Relaxed structures from a DFT study of B on C's site next to interstitial H in SiC (F-43m); 3C polytype

They can include metastable forms, forms that only their symmetry keeps from distorting, and reference structures, such as a clean host or a free molecule. Many lattices were held, and may come from another functional. Learned potentials proposed many of the starting structures, and made any amorphous part.

A supercell with the defect (1 B, 107 C, 1 H and 108 Si atoms, charge +1, net moment 1 μB), relaxed in HSE06:
217
Lattice="0 13.0701 0 -13.0701 0 0 0 0 13.0701" pbc="T T T"
Si -13.068 8.711 0
Si -8.713 8.715 -0.001
Si -10.892 10.891 -0.001
C -1.108 3.318 1.039
C -11.963 1.104 1.06
C -7.626 1.09 1.089
C -3.276 1.093 1.08
C -9.796 3.273 1.083
C -5.447 3.269 1.087
C -7.622 5.448 1.087
C -11.977 5.454 1.082
C -3.274 5.452 1.085
C -9.799 7.626 1.088
C -5.447 7.627 1.088
C -1.09 7.626 1.088
C -11.977 9.8 1.09
C -7.625 9.804 1.089
C -3.268 9.803 1.09
C -9.806 11.982 1.09
C -5.447 11.981 1.09
C -1.07 11.969 1.077
Si -13.027 2.303 2.053
Si -2.229 13.014 2.122
Si -10.889 0.001 2.18
Si -6.54 0 2.177
Si -8.713 2.181 2.175
Si -4.368 2.179 2.177
Si -10.871 4.379 2.168
Si -6.537 4.358 2.176
Si -2.186 4.375 2.173
Si -13.067 6.539 2.174
Si -8.707 6.54 2.176
Si -4.36 6.539 2.176
Si -10.887 8.71 2.178
Si -6.537 8.713 2.177
Si -2.179 8.71 2.178
Si -13.065 10.879 2.185
Si -8.713 10.89 2.18
Si -4.371 10.881 2.175
H -12.932 1.089 3.27
C -9.805 1.089 3.267
C -5.448 1.089 3.267
B -1.046 1.09 3.267
C -11.963 3.296 3.253
C -7.625 3.268 3.266
C -3.277 3.277 3.264
C -5.45 5.449 3.265
C -1.09 5.449 3.264
C -9.793 5.456 3.266
C -11.979 7.624 3.267
C -7.621 7.624 3.267
C -3.269 7.624 3.267
C -9.792 9.793 3.268
C -5.45 9.799 3.269
C -1.09 9.799 3.271
C -11.963 11.952 3.282
C -7.625 11.981 3.268
C -3.277 11.971 3.27
Si -13.065 4.369 4.349
Si -4.367 -0.001 4.357
Si -10.889 2.177 4.355
Si -6.54 2.179 4.356
Si -2.229 2.234 4.412
Si -8.713 4.358 4.355
Si -4.371 4.368 4.36
Si -10.887 6.538 4.356
Si -6.537 6.535 4.358
Si -2.179 6.538 4.356
Si -13.067 8.709 4.36
Si -8.706 8.708 4.359
Si -4.361 8.709 4.358
Si -10.871 10.869 4.367
Si -6.537 10.89 4.358
Si -2.186 10.873 4.362
Si -8.713 13.067 4.359
Si -13.027 12.944 4.481
C -7.625 1.089 5.446
C -9.806 3.267 5.444
C -5.447 3.267 5.445
C -11.977 5.448 5.445
C -7.625 5.444 5.445
C -3.268 5.445 5.444
C -9.799 7.623 5.447
C -5.447 7.621 5.446
C -1.09 7.623 5.446
C -7.621 9.8 5.447
C -3.274 9.796 5.449
C -5.447 11.979 5.447
C -11.963 1.075 5.474
C -3.277 1.086 5.455
C -1.07 3.28 5.458
C -11.977 9.794 5.453
C -1.109 11.931 5.495
C -9.796 11.975 5.451
Si -13.065 2.171 6.547
Si -8.713 2.177 6.536
Si -4.371 2.181 6.546
Si -10.892 4.357 6.535
Si -6.539 4.358 6.536
Si -2.187 4.368 6.546
Si -13.068 6.537 6.535
Si -8.712 6.534 6.536
Si -4.361 6.536 6.537
Si -10.886 8.707 6.54
Si -6.535 8.711 6.537
Si -2.18 8.709 6.538
Si -8.707 10.886 6.54
Si -4.36 10.888 6.538
Si -6.537 13.068 6.536
Si -13.065 10.86 6.567
Si -10.871 13.06 6.558
Si -2.186 13.065 6.553
C -9.792 1.089 7.634
C -5.45 1.087 7.627
C -1.09 1.086 7.627
C -11.977 3.267 7.627
C -7.625 3.267 7.623
C -3.268 3.266 7.623
C -9.801 5.445 7.623
C -5.446 5.444 7.623
C -1.086 5.448 7.626
C -11.979 7.622 7.626
C -7.623 7.623 7.625
C -3.269 7.622 7.625
C -9.799 9.8 7.627
C -5.446 9.801 7.626
C -1.093 9.788 7.639
C -11.977 11.973 7.632
C -7.621 11.979 7.627
C -3.274 11.977 7.631
Si -10.887 2.178 8.716
Si -6.537 2.18 8.714
Si -2.179 2.178 8.716
Si -13.068 4.357 8.715
Si -8.712 4.358 8.712
Si -4.361 4.359 8.714
Si -10.889 6.535 8.713
Si -6.536 6.535 8.713
Si -2.182 6.537 8.715
Si -13.068 8.707 8.72
Si -8.711 8.711 8.715
Si -4.359 8.712 8.714
Si -10.886 10.886 8.719
Si -6.534 10.889 8.715
Si -2.18 10.888 8.718
Si -13.068 13.067 8.717
Si -8.707 13.068 8.718
Si -4.361 13.068 8.718
C -11.979 1.089 9.802
C -7.62 1.089 9.802
C -3.269 1.089 9.802
C -9.799 3.269 9.801
C -5.447 3.268 9.799
C -1.09 3.269 9.801
C -11.979 5.448 9.8
C -7.623 5.446 9.801
C -3.269 5.447 9.8
C -9.8 7.624 9.802
C -5.446 7.624 9.802
C -1.089 7.624 9.802
C -11.979 9.8 9.804
C -7.623 9.802 9.804
C -3.269 9.802 9.805
C -9.798 11.979 9.804
C -5.447 11.98 9.805
C -1.09 11.98 9.803
Si -10.887 0 10.888
Si -6.537 -0.001 10.892
Si -2.179 0 10.888
Si -13.067 2.182 10.887
Si -8.706 2.181 10.886
Si -4.361 2.18 10.887
Si -10.886 4.362 10.885
Si -6.535 4.359 10.889
Si -2.18 4.36 10.886
Si -13.068 6.541 10.886
Si -8.712 6.537 10.89
Si -4.359 6.536 10.891
Si -10.889 8.714 10.892
Si -6.536 8.713 10.891
Si -2.182 8.712 10.889
Si -13.068 10.891 10.889
Si -8.712 10.891 10.893
Si -4.36 10.89 10.89
C -9.793 1.09 11.971
C -5.45 1.092 11.977
C -1.09 1.093 11.977
C -11.977 3.275 11.972
C -7.622 3.269 11.978
C -3.274 3.271 11.974
C -9.799 5.449 11.978
C -5.446 5.448 11.979
C -1.092 5.461 11.966
C -11.978 7.626 11.978
C -7.623 7.626 11.98
C -3.269 7.627 11.98
C -9.801 9.803 11.981
C -5.446 9.804 11.982
C -1.086 9.8 11.978
C -11.977 11.982 11.978
C -7.625 11.981 11.982
C -3.268 11.982 11.981
Si -10.871 2.188 13.047
Si -13.064 4.389 13.038
Si -13.065 0.007 13.057
Si -8.712 0.001 13.069
Si -6.537 2.18 13.068
Si -2.186 2.184 13.052
Si -8.708 4.361 13.065
Si -4.36 4.359 13.067
Si -10.886 6.541 13.065
Si -6.535 6.537 13.068
Si -2.179 6.54 13.066
Si -4.36 8.712 13.068
Si -6.539 10.891 13.069
Si -2.187 10.88 13.058
Si -4.371 13.067 13.059
